r2SCAN meta-GGA run on W2Ti2C3 [R-3m, #166] finished: magnetic moment = 0.0 μ_B/atom